{"formula": "MgO", "sg": "Fm-3m", "case": "As on O's site, charge -1", "xc": "DFT-HSE06", "d(As–Mg) for the 6 closest Mg atoms [angstrom]": 2.27, "force constant k of the As–Mg stretch (6 nearest Mg atoms) [eV/Å²]": 11.5}